Simulation summary

Q: What does r2SCAN+D3(BJ)+SOC give for Sc₃HfC₂S₂ (112̄0) [#156] (film 8.5 angstroms in thickness)?
A: The density of states within about 0.2 eV of the Fermi level is 0.252 states/eV per atom.

Task: estimate the DFT (PBEsol) result for RhCo (101̄0) [#164] (film 11.3 angstroms in thickness).
Answer: density of states within about 0.2 eV of the Fermi level 1.387 states/eV per atom, spin polarisation near the Fermi level -24.58 % and largest spin moment on one atom 1.869 μB

Q: What does WC give for a neutral Pb vacancy in a sheet of CaPb₂Br₆ (cell size N_atoms = 27)?
A: The electron affinity is 6.3 eV.

Q: What does DFT (PBEsol) give for 2H-AuAlO2 [P63/mmc] (remark: doubtful)?
A: The hole mass (harmonic mean over directions) is 1.199 m_e.

Q: What does MACE-MPA-0 (machine-learned potential) give for Mg6AuZn [I4/mmm]?
A: The lowest optical phonon at the zone centre (negative if imaginary) is 48.06 cm⁻¹.

Task: estimate the DFT (r2SCAN) result for an Ir-for-Ag substitution in chalcopyrite silver indium diselenide (substituted fraction x = 1/8).
Answer: substitution energy 2.7 eV

Q: What does rVV10 give for PbAt2 [Cmc21]?
A: The volume is 45 Å³/atom.

Task: estimate the HISS result for Sr₆Au₉Ag₃Al₁₀Cd₂ [#1] (intermediate pair) (remark: doubtful: it includes the strain energy of another functional's geometry).
Answer: interaction energy of the pair (negative for attraction) 0.119 eV